Relaxed structures from a DFT study of a C dangling bond (backed by three C, a C on a Si site of the top layer) near the interface of SiO2 on the polar faces of 4H-SiC (model 4)

They can include metastable forms and reference structures, such as a clean host or a free molecule. Learned potentials proposed many of the starting structures, and made any amorphous part.

A reaction's end (C92ClH9O63Si118), relaxed in r2SCAN:
283
Lattice="11.0972 0 0 -0.4268 11.089 0 -0.2095 -0.4619 25.8273" pbc="T T T"
C 8.885 4.133 0.638
C 10.215 9.225 0.558
C 1.646 0.403 0.707
C 9.738 1.132 0.713
C 6.716 1.929 0.686
C 0.761 3.338 0.709
C 7.176 9.975 0.672
C 4.181 10.675 0.74
C 3.769 2.584 0.825
C 5.924 4.728 0.813
C 2.947 5.543 0.776
C -0.043 6.288 0.755
C 8.046 7.041 0.783
C 5.07 7.745 0.82
C 2.183 8.569 0.763
Si 6.316 0.162 1.25
Si 0.35 1.616 1.339
Si 8.452 2.383 1.293
Si 10.593 4.578 1.336
Si 1.679 6.796 1.299
Si 9.769 7.528 1.303
Si 0.806 9.757 1.308
Si 8.919 10.469 1.251
Si 3.349 0.851 1.371
Si 2.478 3.826 1.35
Si 7.629 5.314 1.371
Si 4.645 6.016 1.359
Si 6.77 8.248 1.37
Si 5.445 3.066 1.512
Si 3.842 8.979 1.509
C 6.347 0.135 3.19
C 0.361 1.605 3.228
C 8.469 2.357 3.207
C 2.488 3.819 3.25
C 10.6 4.564 3.23
C 1.66 6.796 3.215
C 9.762 7.53 3.211
C 0.794 9.732 3.211
C 8.909 10.468 3.176
C 3.352 0.853 3.26
C 5.474 3.066 3.345
C 7.624 5.301 3.259
C 4.654 6.024 3.26
C 6.774 8.263 3.256
C 3.808 8.992 3.343
Si 9.747 1.11 3.833
Si -0.056 6.297 3.84
Si 10.181 9.245 3.841
Si 7.199 9.992 3.838
Si 1.639 0.368 3.859
Si 6.777 1.839 3.877
Si 3.756 2.579 3.904
Si 0.78 3.331 3.861
Si 8.902 4.068 3.867
Si 5.923 4.805 3.904
Si 2.929 5.548 3.858
Si 8.059 7.032 3.865
Si 5.083 7.749 3.907
Si 2.073 8.504 3.876
Si 4.226 10.732 3.887
C 1.639 0.368 5.748
C 9.745 1.106 5.734
C 0.779 3.324 5.747
C 2.924 5.545 5.745
C -0.064 6.287 5.734
C 10.176 9.246 5.735
C 7.194 9.988 5.739
C 6.773 1.841 5.766
C 3.768 2.581 5.777
C 8.899 4.059 5.755
C 5.919 4.803 5.779
C 8.049 7.023 5.754
C 5.069 7.757 5.78
C 2.066 8.505 5.758
C 4.217 10.727 5.769
Si 8.048 0.612 6.393
Si 5.063 1.354 6.404
Si 2.058 2.097 6.386
Si 10.174 2.827 6.387
Si 7.198 3.566 6.4
Si 4.203 4.31 6.384
Si 1.213 5.05 6.367
Si 9.327 5.787 6.376
Si 6.342 6.526 6.401
Si 3.351 7.268 6.384
Si 0.356 8.011 6.376
Si 8.469 8.752 6.374
Si 5.492 9.49 6.397
Si 2.501 10.231 6.384
Si 10.599 10.969 6.373
C 11.025 -0.116 8.268
C 8.04 0.609 8.291
C 5.06 1.347 8.298
C 2.059 2.103 8.272
C 10.172 2.823 8.292
C 7.196 3.564 8.298
C 4.204 4.301 8.265
C 1.211 5.047 8.253
C 9.318 5.782 8.269
C 6.326 6.522 8.285
C 3.348 7.262 8.271
C 0.352 8.009 8.27
C 8.461 8.748 8.269
C 5.486 9.487 8.299
C 2.498 10.229 8.276
Si 1.642 0.38 8.884
Si 9.739 1.096 8.925
Si 6.765 1.841 8.928
Si 3.772 2.58 8.89
Si 0.78 3.336 8.906
Si 8.905 4.062 8.924
Si 5.904 4.792 8.903
Si 2.921 5.527 8.875
Si -0.069 6.271 8.878
Si 8.031 7.016 8.885
Si 5.049 7.761 8.911
Si 2.069 8.497 8.884
Si 10.167 9.251 8.884
Si 7.195 9.978 8.927
Si 4.201 10.711 8.932
C 2.921 5.508 10.745
C 1.642 0.39 10.755
C 9.725 1.091 10.829
C 6.76 1.84 10.823
C 3.771 2.57 10.765
C 0.776 3.341 10.803
C 8.905 4.065 10.829
C 5.894 4.782 10.789
C -0.067 6.268 10.753
C 8.022 7.011 10.755
C 5.042 7.759 10.806
C 2.066 8.489 10.759
C 10.168 9.252 10.762
C 7.194 9.976 10.829
C 4.196 10.702 10.844
Si 9.745 7.51 11.325
Si 0.793 9.748 11.345
Si 3.343 0.873 11.431
Si 0.342 1.609 11.394
Si 5.452 3.053 11.428
Si 2.505 3.782 11.414
Si 7.596 5.286 11.41
Si 4.607 6.023 11.389
Si 1.651 6.744 11.351
Si 6.76 8.248 11.425
Si 6.342 0.116 11.472
Si 8.46 2.346 11.471
Si 10.61 4.581 11.487
Si 3.743 8.967 11.47
Si 8.898 10.443 11.503
C 9.737 7.505 13.143
C 0.309 1.617 13.243
C 1.685 6.687 13.196
C 0.832 9.789 13.182
C 5.295 3.001 13.345
C 2.616 3.653 13.325
C 7.554 5.271 13.298
C 4.585 6.021 13.263
C 6.766 8.236 13.318
C 6.348 0.114 13.371
C 3.372 1.016 13.366
C 8.429 2.363 13.385
C 3.722 8.96 13.434
C 10.635 4.603 13.493
C 8.906 10.41 13.526
C 3.772 2.55 13.798
Si 8.089 7.011 13.824
Si 1.596 0.411 13.856
Si 5.801 4.771 13.877
Si 2.916 5.453 13.88
Si -0.012 6.474 13.936
Si 5.075 7.7 13.926
Si 1.89 8.422 13.922
Si 10.338 9.103 13.935
Si 9.729 1.114 13.969
Si 6.715 1.852 14.008
Si 0.832 3.271 13.965
Si 8.85 4.105 14.015
Si 4.196 10.729 13.951
Si 7.135 9.925 14.067
C 0.37 8.012 15.15
O 3.787 2.488 15.22
O 8.426 6.966 15.437
O 1.24 0.383 15.466
O 5.596 4.854 15.519
O 2.799 5.41 15.517
O 5.356 7.474 15.542
O 9.9 1.269 15.605
O 6.9 1.945 15.638
O 0.804 2.998 15.606
H 4.303 3.22 15.594
O 8.599 4.339 15.643
O 4.335 10.559 15.565
O 6.809 9.821 15.703
Si 0.31 1.538 16.173
H 0.372 8.072 16.232
H 3.317 1.407 16.398
Si 8.444 5.73 16.492
Si 5.578 6.177 16.504
Si 5.487 10.175 16.632
Si 2.876 5.457 17.133
Si 6.748 1.84 17.247
O 7.015 5.984 17.276
Cl 3.138 0.619 17.431
O 9.754 5.734 17.428
O 1.417 6.039 17.545
O 4.278 6.248 17.473
O 6.338 0.326 17.569
O 5.52 2.823 17.626
O 0.327 1.498 17.763
O 4.827 9.22 17.793
O 3.214 4.071 17.912
O 8.038 2.067 18.219
Si -0.043 6.19 18.258
O -0.329 7.759 18.57
Si 4.487 3.427 18.713
O 10.518 10.376 19.146
Si 0.213 0.879 19.247
Si 4.631 9.584 19.382
O 0.019 5.238 19.588
Si 0.016 8.951 19.611
O 3.815 2.36 19.679
O 5.435 4.355 19.671
O 1.623 9.025 19.728
O 4.099 -0.267 19.817
Si 8.481 1.979 19.797
O 10.091 1.733 19.918
O 6.1 9.789 19.959
O 1.606 0.959 20.083
O 2.218 6.476 20.233
O 4.049 8.301 20.194
Si 3.221 1.009 20.295
O 7.924 3.388 20.418
Si 2.535 8.023 20.619
O 7.831 0.78 20.688
Si 1.069 5.46 20.786
Si 6.444 3.911 20.876
O 8.395 9.408 20.998
O -0.463 8.458 21.084
Si 7.091 10.335 21.074
O 1.825 4.176 21.432
O 5.787 2.638 21.624
O 8.559 6.806 21.7
Si 9.206 8.288 21.807
O 3.528 1.194 21.889
O 6.554 5.168 21.882
O 0.391 6.179 22.071
O 2.139 8.232 22.194
Si 4.553 2.231 22.567
O 6.534 10.061 22.576
Si 7.504 6.137 22.744
Si 2.457 4.416 22.928
O 3.828 3.609 23.016
Si 1.393 7.052 23.039
O 2.62 5.995 23.324
O 6.642 7.389 23.393
O 9.208 8.551 23.419
Si 6.246 8.957 23.729
O 5.2 1.572 23.909
O 8.267 5.2 23.874
O 7.661 2.569 24.041
O 4.64 9.039 23.951
O 2.969 -0.341 24.145
O 1.01 1.454 24.108
O 10.128 3.265 24.088
O 1.475 3.958 24.101
O -0.028 10.086 24.078
O 0.349 7.496 24.194
Si 10.385 8.699 24.529
Si 8.661 3.752 24.569
Si 1.476 0.022 24.678
Si 0.479 2.864 24.69
Si 6.285 2.298 24.865
Si 3.469 9.636 24.877
O 7.041 9.495 25.042
O 5.764 3.86 25.222
O 2.463 8.336 25.204
H 9.534 0.681 25.44
H 2.777 5.092 25.514
H -0.257 5.808 25.488
H 7.799 6.574 25.519
H 3.627 2.133 25.559
H 4.797 7.286 25.554

A reaction's end (C92ClH9O63Si118), relaxed in HSE06:
283
Lattice="11.0972 0 0 -0.4268 11.089 0 -0.2095 -0.4619 25.8273" pbc="T T T"
C 10.201 9.216 0.578
C 1.64 0.39 0.729
C 9.731 1.119 0.735
C 6.705 1.914 0.699
C 0.758 3.326 0.729
C 8.881 4.114 0.668
C 7.172 9.957 0.685
C 3.764 2.57 0.846
C 5.917 4.709 0.82
C 2.941 5.528 0.8
C -0.048 6.276 0.78
C 8.041 7.026 0.81
C 5.067 7.73 0.844
C 2.185 8.556 0.77
C 4.176 10.662 0.761
Si 6.312 0.146 1.265
Si 8.444 2.367 1.311
Si 1.676 6.785 1.321
Si 9.764 7.517 1.325
Si 0.8 9.74 1.318
Si 8.911 10.455 1.275
Si 3.343 0.836 1.39
Si 0.344 1.604 1.357
Si 2.473 3.811 1.372
Si 10.589 4.564 1.357
Si 7.622 5.298 1.389
Si 4.641 5.999 1.378
Si 6.767 8.235 1.396
Si 5.44 3.051 1.53
Si 3.839 8.966 1.53
C 6.344 0.121 3.201
C 0.356 1.591 3.244
C 8.463 2.342 3.221
C 10.596 4.55 3.248
C 1.656 6.784 3.231
C 9.758 7.517 3.229
C 0.79 9.717 3.221
C 8.904 10.455 3.194
C 3.348 0.839 3.276
C 2.483 3.805 3.267
C 7.618 5.286 3.275
C 4.65 6.009 3.276
C 6.77 8.251 3.277
C 5.47 3.052 3.362
C 3.803 8.979 3.361
Si 9.742 1.097 3.845
Si 1.634 0.354 3.869
Si 6.773 1.825 3.89
Si 3.752 2.565 3.916
Si 0.775 3.317 3.875
Si 8.896 4.054 3.879
Si 5.918 4.79 3.918
Si 2.925 5.534 3.869
Si -0.06 6.284 3.853
Si 8.055 7.017 3.878
Si 5.079 7.734 3.919
Si 2.069 8.491 3.888
Si 10.177 9.232 3.853
Si 7.195 9.98 3.853
Si 4.223 10.72 3.898
C 9.741 1.095 5.743
C -0.068 6.274 5.743
C 10.172 9.234 5.743
C 7.19 9.977 5.749
C 1.635 0.355 5.756
C 6.77 1.828 5.777
C 3.765 2.567 5.787
C 0.775 3.311 5.757
C 8.895 4.046 5.765
C 5.916 4.789 5.789
C 2.92 5.532 5.753
C 8.045 7.01 5.764
C 5.065 7.744 5.789
C 2.062 8.492 5.766
C 4.214 10.716 5.777
Si 8.044 0.601 6.402
Si 5.061 1.342 6.412
Si 2.055 2.085 6.391
Si 10.171 2.814 6.396
Si 7.195 3.553 6.41
Si 4.2 4.298 6.389
Si 1.209 5.037 6.372
Si 9.323 5.773 6.383
Si 6.338 6.513 6.407
Si 3.347 7.255 6.388
Si 0.352 7.999 6.38
Si 8.465 8.741 6.379
Si 5.489 9.477 6.402
Si 2.498 10.219 6.387
Si 10.595 10.958 6.378
C 11.021 -0.126 8.269
C 8.037 0.601 8.297
C 5.06 1.336 8.304
C 2.057 2.092 8.275
C 10.17 2.811 8.299
C 7.194 3.552 8.306
C 4.202 4.291 8.266
C 1.208 5.033 8.256
C 9.314 5.769 8.272
C 6.321 6.51 8.287
C 3.343 7.25 8.271
C 0.347 7.997 8.27
C 8.456 8.738 8.27
C 5.484 9.475 8.299
C 2.497 10.218 8.275
Si 1.639 0.368 8.877
Si 9.736 1.085 8.93
Si 6.764 1.832 8.937
Si 3.771 2.572 8.887
Si 0.778 3.322 8.909
Si 8.902 4.049 8.928
Si 5.901 4.781 8.905
Si 2.919 5.514 8.872
Si -0.072 6.259 8.874
Si 8.026 7.004 8.881
Si 5.044 7.749 8.908
Si 2.066 8.486 8.877
Si 10.162 9.24 8.878
Si 7.19 9.97 8.926
Si 4.201 10.698 8.927
C 1.642 0.377 10.743
C 2.92 5.496 10.739
C -0.068 6.255 10.744
C 8.015 7.002 10.747
C 2.062 8.477 10.749
C 9.723 1.079 10.836
C 6.762 1.834 10.836
C 3.772 2.564 10.758
C 0.775 3.326 10.808
C 8.905 4.054 10.831
C 5.891 4.774 10.788
C 5.035 7.75 10.798
C 10.162 9.242 10.751
C 7.186 9.973 10.825
C 4.197 10.691 10.831
Si 1.649 6.732 11.338
Si 9.742 7.498 11.304
Si 0.789 9.734 11.325
Si 3.348 0.862 11.403
Si 0.344 1.588 11.389
Si 5.451 3.049 11.432
Si 2.505 3.774 11.407
Si 7.594 5.276 11.404
Si 4.603 6.014 11.386
Si 6.752 8.245 11.409
Si 6.333 0.111 11.477
Si 8.465 2.339 11.487
Si 10.609 4.572 11.483
Si 3.737 8.961 11.459
Si 8.891 10.428 11.499
C 9.732 7.491 13.116
C 0.321 1.582 13.244
C 1.685 6.672 13.177
C 0.827 9.775 13.158
C 3.383 1.015 13.316
C 2.621 3.637 13.327
C 7.552 5.265 13.285
C 4.577 6.02 13.256
C 6.751 8.243 13.29
C 6.329 0.118 13.383
C 8.445 2.359 13.414
C 5.28 3.001 13.351
C 3.705 8.961 13.414
C 10.642 4.596 13.482
C 8.896 10.387 13.507
C 3.757 2.541 13.747
Si 1.642 0.384 13.816
Si 8.071 7.017 13.784
Si 0.822 3.247 13.93
Si 5.797 4.779 13.886
Si 2.917 5.452 13.894
Si -0.013 6.471 13.909
Si 5.062 7.709 13.896
Si 1.881 8.407 13.898
Si 10.332 9.084 13.908
Si 9.742 1.074 13.966
Si 6.713 1.859 14.022
Si 8.856 4.127 14.029
Si 4.17 10.724 13.957
Si 7.115 9.927 14.055
C 0.364 8.004 15.118
O 8.375 7.042 15.39
O 1.441 0.342 15.457
Cl 3.763 2.475 15.541
O 5.675 4.951 15.506
O 2.78 5.471 15.527
O 5.34 7.545 15.508
O 9.996 1.103 15.603
O 6.947 1.973 15.645
O 0.748 2.929 15.575
O 4.211 10.543 15.586
O 8.663 4.44 15.654
O 6.757 9.876 15.686
Si 0.411 1.4 16.123
H 0.366 8.055 16.2
Si 8.441 5.849 16.486
Si 5.61 6.263 16.477
Si 5.424 10.192 16.605
H 0.355 3.836 16.887
Si 2.926 5.576 17.146
Si 6.725 1.861 17.243
O 7.023 6.093 17.277
O 6.149 0.396 17.513
O 9.687 5.996 17.45
O 4.329 6.348 17.453
O 1.537 6.253 17.605
O 0.531 1.346 17.704
O 5.644 2.958 17.693
O 0.246 4.181 17.795
O 4.894 9.199 17.793
O 3.262 4.204 17.943
O 8.037 1.926 18.214
Si 0.009 6.151 18.238
H 10.764 3.594 18.288
O -0.216 7.789 18.536
Si 4.513 3.507 18.701
Si 0.247 0.846 19.215
O 10.492 10.372 19.2
Si 4.594 9.657 19.335
O 3.952 -0.223 19.445
O 3.783 2.326 19.478
Si 0.015 8.929 19.622
O 10.146 1.826 19.749
O -0.052 5.484 19.744
Si 8.51 1.937 19.778
O 5.393 4.382 19.759
O 1.598 9.098 19.883
O 5.974 10.071 20.014
O 1.606 0.994 20.07
Si 3.223 1.011 20.174
O 4.044 8.44 20.259
O 7.912 3.345 20.359
O 2.262 6.552 20.351
Si 2.547 8.101 20.722
O 8.051 0.733 20.768
Si 6.458 3.885 20.883
Si 1.062 5.585 20.871
O 8.237 9.219 20.956
O 10.573 8.444 21.075
Si 7.093 10.33 21.106
O 1.781 4.244 21.449
O 5.816 2.587 21.595
O 3.637 1.117 21.75
O 8.589 6.716 21.758
Si 9.171 8.222 21.804
O 6.584 5.1 21.932
O 0.427 6.251 22.196
O 2.196 8.268 22.316
Si 4.567 2.188 22.517
O 6.565 10.064 22.62
Si 7.507 6.096 22.788
O 3.79 3.544 22.93
Si 2.449 4.414 22.93
Si 1.454 7.083 23.155
O 2.653 5.975 23.394
O 6.646 7.372 23.396
O 9.216 8.538 23.41
Si 6.261 8.94 23.75
O 5.19 1.576 23.892
O 8.249 5.18 23.942
O 4.658 9.042 23.981
O 1.006 1.44 24.132
O 7.653 2.555 24.075
O 10.126 3.256 24.118
O 1.492 3.927 24.113
O -0.053 10.091 24.105
O 2.959 -0.361 24.171
O 0.372 7.52 24.284
Si 10.37 8.696 24.543
Si 8.658 3.729 24.607
Si 1.466 0.009 24.702
Si 0.481 2.853 24.709
Si 6.264 2.287 24.875
Si 3.473 9.622 24.897
O 7.051 9.447 25.074
O 5.739 3.839 25.248
O 2.487 8.309 25.233
H 9.529 0.665 25.464
H 2.766 5.075 25.538
H -0.262 5.801 25.513
H 7.794 6.558 25.548
H 3.622 2.118 25.581
H 4.798 7.276 25.58

A reaction's end (C92ClH9O63Si118), relaxed in HSE06:
283
Lattice="11.0972 0 0 -0.4268 11.089 0 -0.2095 -0.4619 25.8273" pbc="T T T"
C 10.215 9.22 0.573
C 1.643 0.4 0.733
C 9.736 1.131 0.732
C 6.711 1.927 0.704
C 0.759 3.336 0.729
C 8.883 4.132 0.66
C 7.173 9.971 0.676
C 3.768 2.581 0.847
C 5.923 4.723 0.826
C 2.944 5.54 0.797
C -0.043 6.288 0.777
C 8.045 7.037 0.806
C 5.067 7.742 0.842
C 2.184 8.57 0.778
C 4.179 10.672 0.765
Si 6.316 0.159 1.267
Si 8.449 2.381 1.31
Si 1.679 6.797 1.322
Si 9.768 7.527 1.324
Si 0.804 9.752 1.328
Si 8.916 10.464 1.265
Si 3.347 0.848 1.393
Si 0.348 1.614 1.359
Si 2.476 3.823 1.371
Si 10.591 4.577 1.355
Si 7.626 5.312 1.393
Si 4.644 6.011 1.378
Si 6.768 8.247 1.39
Si 5.443 3.064 1.533
Si 3.84 8.977 1.533
C 6.348 0.132 3.202
C 0.359 1.602 3.245
C 8.468 2.355 3.22
C 10.599 4.562 3.246
C 1.659 6.795 3.232
C 9.761 7.528 3.228
C 0.792 9.729 3.227
C 8.907 10.465 3.187
C 3.351 0.85 3.279
C 2.486 3.816 3.267
C 7.622 5.298 3.277
C 4.653 6.021 3.276
C 6.773 8.261 3.273
C 5.473 3.064 3.364
C 3.806 8.989 3.364
Si 9.745 1.107 3.844
Si 1.638 0.365 3.873
Si 6.777 1.836 3.89
Si 3.755 2.577 3.917
Si 0.778 3.328 3.874
Si 8.9 4.065 3.88
Si 5.922 4.802 3.919
Si 2.928 5.545 3.87
Si -0.057 6.295 3.853
Si 8.058 7.029 3.878
Si 5.083 7.745 3.92
Si 2.072 8.502 3.892
Si 10.179 9.243 3.854
Si 7.199 9.989 3.851
Si 4.227 10.73 3.9
C 9.744 1.103 5.742
C -0.065 6.284 5.743
C 10.175 9.244 5.744
C 7.193 9.985 5.748
C 1.639 0.365 5.758
C 6.773 1.837 5.776
C 3.768 2.578 5.788
C 0.778 3.321 5.757
C 8.899 4.056 5.765
C 5.919 4.8 5.79
C 2.924 5.543 5.755
C 8.049 7.021 5.764
C 5.069 7.754 5.791
C 2.065 8.502 5.77
C 4.217 10.725 5.779
Si 8.047 0.609 6.401
Si 5.063 1.351 6.412
Si 2.058 2.095 6.393
Si 10.174 2.823 6.394
Si 7.198 3.563 6.408
Si 4.203 4.307 6.391
Si 1.212 5.048 6.373
Si 9.327 5.783 6.383
Si 6.342 6.523 6.409
Si 3.351 7.265 6.391
Si 0.355 8.009 6.383
Si 8.468 8.75 6.381
Si 5.492 9.487 6.405
Si 2.501 10.229 6.391
Si 10.599 10.967 6.38
C 11.025 -0.118 8.271
C 8.041 0.607 8.295
C 5.061 1.343 8.303
C 2.059 2.101 8.275
C 10.172 2.819 8.296
C 7.197 3.56 8.303
C 4.205 4.298 8.269
C 1.211 5.044 8.255
C 9.318 5.779 8.272
C 6.326 6.519 8.29
C 3.348 7.259 8.275
C 0.352 8.006 8.273
C 8.461 8.745 8.272
C 5.487 9.485 8.303
C 2.499 10.227 8.28
Si 1.643 0.378 8.883
Si 9.739 1.093 8.927
Si 6.766 1.838 8.93
Si 3.773 2.577 8.889
Si 0.78 3.333 8.907
Si 8.905 4.058 8.925
Si 5.905 4.788 8.904
Si 2.922 5.523 8.874
Si -0.068 6.268 8.877
Si 8.031 7.013 8.883
Si 5.049 7.758 8.912
Si 2.07 8.495 8.883
Si 10.166 9.249 8.883
Si 7.195 9.976 8.928
Si 4.201 10.708 8.935
C 2.923 5.503 10.741
C -0.066 6.264 10.748
C 1.644 0.388 10.751
C 9.725 1.087 10.828
C 6.761 1.837 10.823
C 3.773 2.566 10.76
C 0.777 3.339 10.801
C 8.908 4.062 10.828
C 5.895 4.778 10.787
C 8.022 7.008 10.751
C 5.043 7.756 10.804
C 2.067 8.486 10.755
C 10.168 9.251 10.756
C 7.195 9.974 10.827
C 4.197 10.699 10.844
Si 1.652 6.74 11.341
Si 9.747 7.508 11.312
Si 0.794 9.745 11.334
Si 3.345 0.871 11.427
Si 0.343 1.606 11.387
Si 5.452 3.05 11.424
Si 2.507 3.777 11.409
Si 7.598 5.284 11.403
Si 4.608 6.019 11.383
Si 6.761 8.246 11.419
Si 6.343 0.113 11.47
Si 8.462 2.344 11.469
Si 10.612 4.579 11.485
Si 3.743 8.964 11.466
Si 8.899 10.438 11.502
C 9.738 7.503 13.126
C 0.31 1.614 13.233
C 1.688 6.681 13.182
C 0.835 9.789 13.167
C 5.288 2.995 13.337
C 2.625 3.642 13.317
C 7.556 5.268 13.288
C 4.585 6.019 13.253
C 6.767 8.233 13.308
C 6.349 0.112 13.367
C 3.376 1.022 13.357
C 8.431 2.361 13.38
C 3.718 8.956 13.425
C 10.64 4.605 13.482
C 8.909 10.403 13.516
Si 1.6 0.411 13.84
C 3.773 2.548 13.786
Si 8.091 7.009 13.809
Si 5.802 4.769 13.862
Si 2.917 5.446 13.87
Si -0.01 6.475 13.915
Si 5.075 7.697 13.91
Si 1.888 8.418 13.901
Si 10.342 9.099 13.915
Si 4.195 10.725 13.941
Si 9.733 1.108 13.956
Si 6.716 1.852 14.001
Si 0.834 3.266 13.953
Si 8.856 4.107 14.003
Si 7.135 9.921 14.057
C 0.373 8.01 15.123
O 3.791 2.491 15.197
O 1.247 0.378 15.449
O 8.439 6.969 15.417
O 5.6 4.856 15.501
O 2.798 5.406 15.505
O 5.36 7.473 15.523
O 9.906 1.255 15.589
O 6.902 1.951 15.632
O 0.8 2.987 15.59
H 4.311 3.217 15.566
O 8.613 4.349 15.628
O 4.332 10.545 15.553
O 6.805 9.816 15.69
Si 0.313 1.527 16.155
H 0.377 8.072 16.204
H 3.32 1.413 16.389
Si 8.456 5.738 16.474
Si 5.585 6.178 16.481
Si 5.486 10.169 16.619
Si 2.886 5.458 17.119
Si 6.749 1.835 17.239
O 7.024 5.991 17.249
Cl 3.141 0.628 17.416
O 9.762 5.748 17.413
O 4.286 6.25 17.448
O 6.337 0.323 17.546
O 1.428 6.038 17.538
O 5.529 2.82 17.624
O 0.329 1.479 17.744
O 4.834 9.226 17.793
O 3.232 4.081 17.907
O 8.029 2.047 18.225
Si -0.033 6.195 18.245
O -0.318 7.762 18.56
Si 4.498 3.429 18.707
O 10.522 10.376 19.148
Si 0.216 0.878 19.233
Si 4.621 9.592 19.378
O 0.024 5.247 19.576
Si 0.011 8.948 19.61
O 3.819 2.365 19.669
O 5.448 4.349 19.666
O 1.613 9.019 19.742
O 4.079 -0.264 19.797
Si 8.482 1.967 19.799
O 10.092 1.73 19.899
O 6.076 9.818 19.978
O 1.606 0.973 20.069
O 2.219 6.473 20.241
O 4.039 8.31 20.188
Si 3.22 1.018 20.284
O 7.926 3.376 20.415
Si 2.532 8.02 20.622
O 7.85 0.771 20.707
Si 1.062 5.464 20.782
Si 6.452 3.909 20.873
O 8.366 9.386 21.008
O -0.485 8.459 21.075
Si 7.081 10.334 21.092
O 1.8 4.177 21.436
O 5.791 2.644 21.625
O 8.562 6.801 21.727
Si 9.198 8.286 21.818
O 3.54 1.198 21.876
O 6.565 5.167 21.877
O 0.379 6.185 22.06
O 2.138 8.221 22.197
Si 4.555 2.241 22.561
O 6.525 10.054 22.593
Si 7.498 6.133 22.758
Si 2.441 4.407 22.925
O 3.821 3.617 22.991
Si 1.38 7.045 23.033
O 2.594 5.983 23.328
O 6.635 7.386 23.401
O 9.217 8.559 23.426
Si 6.237 8.95 23.745
O 5.194 1.599 23.914
O 8.247 5.196 23.894
O 4.635 9.037 23.98
O 0.982 1.439 24.137
O 7.66 2.568 24.072
O 10.125 3.279 24.114
O 1.486 3.926 24.108
O -0.019 10.075 24.102
O 2.967 -0.34 24.175
O 0.348 7.489 24.195
Si 10.389 8.692 24.54
Si 8.655 3.754 24.591
Si 1.472 0.017 24.705
Si 0.472 2.858 24.71
Si 6.278 2.303 24.884
Si 3.463 9.632 24.905
O 7.029 9.475 25.062
O 2.455 8.34 25.239
O 5.763 3.86 25.254
H 9.535 0.682 25.461
H 2.767 5.088 25.535
H -0.253 5.814 25.511
H 7.798 6.564 25.544
H 3.63 2.127 25.583
H 4.793 7.289 25.578
